Computed values

compound	symmetry	case	functional	remark	result
IGZO (InGaZnO₄)	P2/m, No. 10	complex formed by a zinc-on-gallium antisite defect and a zinc-on-gallium antisite defect, with its cations ordered, in its lowest form at each charge	DD-r2SCAN	the supercell may bias an open shell's anisotropy; not checked against measurements	gradient of formation energy against tensile biaxial strain, (001) plane, charge +1, p-type limit (E_F at VBM) -52 meV/%; ∂E_form/∂ε for [100] uniaxial loading with free lateral relaxation, tensile strain positive, charge +1, Fermi energy at the VBM -4 meV/%
bare monoclinic-phase HfO₂ (1̄11) substrate	-	C atom (in C5HF6O2; bonded to 3 F and C; C-F 1.32 to 1.38 Å, C-C 1.53 Å) of reacted hexafluoroacetylacetone (enol) (split into C5HF6O2 (on Hf) and H (on O)), coverage 0.76 per nm²	PBEsol ΔSCF on r2SCAN+rVV10 geometries	not checked against measurements; other products may be lower; less sure, as electrons probably drifted into a level that the hole pulls down	C 1s BE shift relative to the C site in gaseous H(hfac) with bonds to 3 F and C and heavy-atom neighbors at 1.34, 1.34, 1.34 and 1.52 Å -1.01 eV
the gas-phase protolysis Ga(C2H5)3 + HI → Ga(C2H5)2I + C2H6	-	-	ωB97M-V//ωB97X-D3(BJ)	-	Δ_rH(298 K) -168.0 kJ/mol; Gibbs free energy of the products relative to the reactants at 100 °C and 1 bar -168.2 kJ/mol; Gibbs free energy of the products relative to the reactants at 200 °C and 1 bar -168.5 kJ/mol; Gibbs free energy of the products relative to the reactants at 300 °C and 1 bar -168.6 kJ/mol; Gibbs free energy of the products relative to the reactants at 400 °C and 1 bar -168.6 kJ/mol
monoclinic (P21/c) ZrO2 with Ti on 6.25% of the cation sites	-	clamped to the polar phase's (001) plane at 0% biaxial strain, in its own lowest orientation, one quasi-random Zr30Ti2O64 cell	r2SCAN+rVV10	-	effective coordination number of titanium 5.8; mean bond length at Ti sites 2.016 Å; effective coordination number of zirconium 6.7; mean bond length at Zr sites 2.140 Å; effective coordination number of oxygen 3.4; mean bond length at O sites 2.131 Å
reaction CoO(iPr-amd)* → CoO* + iPr-amd* on Co(0001)	-	iPr-amd: N,N'-diisopropylacetamidinate	r2SCAN+rVV10//rev-vdW-DF2	the same calculation in rev-vdW-DF2 missed its lab check	barrier height from the adsorbed reactant to the transition state 0.95 eV
beta-gallium(III) oxide	C2/m, No. 12	complex formed by gallium-site silicon and a gallium vacancy, charge -1, spin 1/2, on the Ga site with 4 O at a mean 1.84 Å and the Ga site with 4 O at a mean 1.84 Å, about Cs symmetry, nucleus: Ga with 6 O at 1.91 to 2.05 Å, 2.05 Å from the atom with the most spin, mean of 2 alike	HSE06 hybrid DFT	this charge is never the stable one; the isotropic part lacks core polarization	smallest-magnitude principal value of the ⁶⁹Ga hyperfine tensor -81.2 MHz; gallium-69 hyperfine parameter along the principal axis of second-strongest coupling -84.8 MHz; ⁶⁹Ga principal hyperfine coupling constant (largest in magnitude) -85.4 MHz
intermediate of the gas-phase reaction Si(OCH3)3(CH2CH2CH3) + cyclo[OSiH2OSiH2OSiH2] → Si(OCH3)2(CH2CH2CH3)(OSiH2OSiH2OSiH2OCH3)	-	singlet, with both the old and the new bonds; second reactant: a molecular model of a siloxane ring of three Si; surface modeled: silica	PBE0-D3(BJ)//ωB97X-D3(BJ)	not checked against measurements	298 K enthalpy referenced to the isolated reactants 27.7 kJ/mol
amorphous In-Ga-Zn oxide (In:Ga:Zn = 1:1:2)	-	Zn atom (neighbours O at 1.86, 1.87 and 1.99 Å; nearest metal In at 2.70 Å; 2.47 Å from the defect) at an O vacancy holding one H (charge 0; as H on metal; the missing O was bonded to 1 In, 1 Ga and 2 Zn; nearest metals Ga at 1.8 Å, Zn at 2.3 Å, In at 2.5 Å, Zn at 2.5 Å and Ga at 3.4 Å)	HSE06 on r2SCAN geometries	not checked against measurements; a learned potential made the glass; the isotropic part lacks core polarization; this form is never the stable one in HSE06	Fermi contact term a_iso for ⁶⁷Zn 9.7 MHz; ⁶⁷Zn hyperfine principal value (smallest in magnitude) -0.9 MHz; principal ⁶⁷Zn HFCC (middle in magnitude) 8.4 MHz; principal ⁶⁷Zn HFCC (largest in magnitude) 21.6 MHz
amorphous Al2O3 with 7.2 OH per nm²	-	Mo(CO)6 adsorbed on a full inhibitor layer of benzenethiol (bound by PhSH + OH* → C6H5S* + H2O; 2.7 per nm²), 1.11 nm² cell	ωB97M-V//r2SCAN+rVV10	not checked against measurements; one patch of a glass that a learned potential made; the slab has a lower form	molecular adsorption energy, E(surface + molecule) − E(surface) − E(molecule) -0.91 eV
wurtzite zinc(II) oxide	-	oxygen-site phosphorus	DD-RSH-CAM	this method missed its lab check on levels	ZPL energy for hole capture by the -1 charge state 2.75 eV; lattice relaxation energy for hole capture by the -1 charge state 0.68 eV; ⟨ħω⟩ (h⁺ capture, initial q = -1) 53 meV; lower bound on the electron–phonon coupling strength (Huang–Rhys S) for hole capture at defect charge -1 12.8; classical hole capture barrier (q = -1) 1.56 eV; photoluminescence peak energy for radiative recombination of a valence-band hole with the defect in charge state -1 2.06 eV
Ta(CO)₂(ads) → Ta(CO)(ads) + CO(ads) on TaSi₂(101̄2) with Si termination	-	-	optB88-vdW//rev-vdW-DF2	the same calculation in rev-vdW-DF2 missed its lab check; the barrier may be too low, as DFT didn't follow the whole path	barrier height from the adsorbed reactant to the transition state 0.53 eV
otherwise H-covered Si(001)-2×1 with unrebonded SB steps	-	reaction Br* + H* → HBr(g) (recombinative desorption) at two neighbouring atoms of a step's edge (Ge-Br and Ge-H), 4.73 nm² cell	HSE06-D3(BJ)//r2SCAN+rVV10	not checked against measurements; a state with two lone dangling bonds may have a lower, spin-polarized form; its electronic state is in doubt	ΔE to the non-interacting products (reaction energy) 2.64 eV; desorption energy E_des (gaseous product) 0.23 eV